{"compound": "N_O with added H near the a-Al2O3/a-InGaZnO4 interface", "system": "z = 0.2 Å into amorphous InGaZnO4, with z = 0 at interface 1", "method": "HISS", "remark": "one site in one model; a metastable level in HSE06; the passivant doesn't stay bonded at the defect; the same calculation in HSE06 missed its lab check", "+1/0 trap level above the valence band edge of amorphous InGaZnO4 [eV]": 1.69}
{"compound": "interstitial O near the interface of amorphous SiO2 on amorphous InGaZnO4 (model 2)", "system": "5.2 Å into the amorphous InGaZnO4 from interface 2, bonded to 1 O at charge +2, bonded to 1 Si + 2 Zn at charge -2", "method": "TASK", "remark": "one site in one model; a metastable level in HSE06; the glass itself may hold the carrier; its depth differs with its charge; the same calculation in HSE06 missed its lab check", "-1/-2 trap level above the valence band edge of amorphous InGaZnO4 [eV]": 0.36}
{"compound": "O interstitial near the amorphous HfO2/amorphous InGaZnO4 interface", "system": "1.1 Å into the amorphous HfO2 from interface 2, bonded to 1 Hf + 1 O + 1 Zn at charge +2, bonded to 3 Hf at charge -2", "method": "TASK", "remark": "one site in one model; the same calculation in HSE06 missed its lab check", "0/-2 trap level above the valence band edge of amorphous InGaZnO4 [eV]": 1.38}